Simulation summary

According to DFT (r2SCAN), hexagonal EuAg₅ (P6/mmm) has a formation energy of -0.2 eV/atom.
At the DFT (r2SCAN) level, monoclinic ScHfPd₃ (C2/m) shows an interband ε2 (0.5 eV) of 48, an interband ε2 (0.75 eV) of 35, an interband ε2 (1 eV) of 27, an interband ε2 (1.25 eV) of 24, an interband ε2 (1.5 eV) of 18 and an interband ε2 (2 eV) of 13.
At the r2SCAN+rVV10 shifted to the HSE06 gap level, CsNaZnS2 (C2/c) shows a refractive index at long wavelengths of 2.02, an electronic permittivity of 4.09, a refractive index at 589 nm of 2.09, a birefringence at long wavelengths of 0.082, a birefringence at 589 nm of 0.089 and a Abbe number of 19.
According to r2SCAN+rVV10, monoclinic CsAgScCl₆ (C2) has a nearest neighbours (Sc–Cl) of 2.41 Å, a nearest neighbours (Ag–Cl) of 2.46 Å and a nearest neighbours (Cs–Cl) of 3.41 Å.
According to DFT (r2SCAN), cubic La₆Mg₂CO (Fm-3m) has a states at the Fermi level of 0.88 per eV per atom.
According to DFT (r2SCAN), monoclinic Sr₃Ir₂Ga₄ (C2/m) has a formation energy of -0.6 eV/atom.
At the DFT (r2SCAN) level, Nb₂Co₃Si Laves phase shows a plasma frequency of 2.41 eV, a rms Fermi velocity of 1.69 ×10⁵ m/s, a resistivity times mean free path of 15.8 ×10⁻¹⁶ Ω m², a lowest plasma frequency of 2.28 eV, a highest plasma frequency of 2.65 eV and a resistivity times mean free path along best axis of 13.0 ×10⁻¹⁶ Ω m².
According to DFT (r2SCAN), Ir3In7 (Im-3m) has a mean Bader basin volume (Ir) of 23.5 Å³ and a mean Bader basin volume (In) of 20.1 Å³.
According to DFT (r2SCAN), hexagonal Zr₃NiPdAuZn₃ (P-6) has an electrons per atom (filled shells, Au 5d) of 9.6, a band centre from the Fermi level (filled shells, Au 5d) of -5.41 eV, an electrons per atom (filled shells, Zn 3d) of 9.9 and a band centre from the Fermi level (filled shells, Zn 3d) of -7.36 eV.
According to DFT (r2SCAN), monoclinic K₃Ca₂PdO₆ (C2/m) has a mean Bader basin volume (K) of 17.7 Å³, a mean Bader basin volume (Ca) of 11.7 Å³, a mean Bader basin volume (Pd) of 11.3 Å³ and a mean Bader basin volume (O) of 14.7 Å³.
At the DFT (r2SCAN) level, hexagonal Hf₄InGaP₂ (P-6m2) shows a reflectance (450 nm) of 51 %, a reflectance (550 nm) of 52 %, a reflectance (633 nm) of 49 % and a reflectance (650 nm) of 49 %.
At the r2SCAN+rVV10 level, LiScPuCl6 (P-31c) shows a net magnetic moment of 0.7 μB/atom.
According to DFT (r2SCAN), K3LiIr2O9 (P63/mmc) has a mean spins with what they induce (Ir) of 1.61 μB.
At the DFT (r2SCAN) level, Na3Ba7Pt2 (Cmmm) shows a unscreened plasma energy of free electrons of 2.32 eV, a least unscreened plasma energy over polarisations of 1.97 eV, a lowest plasmon of 6.40 eV, a plasmonic quality −ε1/ε2 at 633 nm of 1.2, a sunlight absorbed by an opaque piece of 44 % and a daylight through a 10 nm film of 67 %.
According to DFT (r2SCAN), orthorhombic Ru₂RhAl₃ (Cmmm) has a mean Bader charge (Ru) of -2.15 e, a mean Bader charge (Rh) of -1.92 e and a mean Bader charge (Al) of 2.08 e.
According to DFT (r2SCAN), monoclinic CdReO₄Cl (C2/m) has a calculated least direct gap of 3.48 eV and a calculated band gap with spin-orbit coupling of 3.41 eV.
At the DFT (r2SCAN) level, tetragonal CaMgRu₂Ge₂ (P4mm) shows a nearest neighbours (Ru–Ge) of 2.43 Å, a nearest neighbours (Mg–Ru) of 2.84 Å and a nearest neighbours (Ca–Ru) of 3.00 Å.
According to DFT (r2SCAN), recoil-free γ-ray resonance absorption by ruthenium-99 in orthorhombic BaCa₂RuO₅ (Immm) has an isomer shift against Ru metal (Ru) of -0.24 mm/s, a quadrupole coupling (Ru) of -0.80 mm/s, a field gradient Vzz (Ru) of -10.3 ×10²¹ V/m² and a field gradient's asymmetry (Ru) of 0.39.
At the DFT (r2SCAN) level, monoclinic MgAg₃Zn (C2/c) shows a permittivity at 633 nm (ε1) of -16 and a permittivity at 633 nm (ε2) of 6.7.
At the r2SCAN shifted to the HSE06 gap level, tetragonal PdAlCr₄S₈ (I-4m2) shows a calculated onset above band gap of 0.05 eV, an onset of direct absorption at 10 per μm of 1.78 eV, a direct absorption at 589 nm of 5.3 per μm and an efficiency of an ideal solar cell 0.5 μm thick by direct absorption of 29.6 %.
According to r2SCAN+U+rVV10, Cs3VBr6 (R-3c) has an elastic constant (C11) of 27.6 GPa, an elastic constant (C12) of 11.2 GPa, an elastic constant (C13) of 9.3 GPa, an elastic constant (C33) of 8.9 GPa, an elastic constant (C44) of 5.1 GPa and an elastic constant (C14) of -1.8 GPa.
At the DFT (r2SCAN) level, trigonal K₆Hg₃F₁₄ (P3) shows a net spin moment (with spin-orbit coupling) of 1.96 μB per formula unit.
At the DFT (r2SCAN) level, orthorhombic CaAg₄Al (Cmmm) shows a permittivity at 633 nm (ε1) of -15 and a permittivity at 633 nm (ε2) of 8.6.
According to r2SCAN+rVV10, monoclinic La₄PdPtI₂ (P2/m) has an interband ε2 (3 eV) of 6.4 and an interband ε2 (5 eV) of 6.6.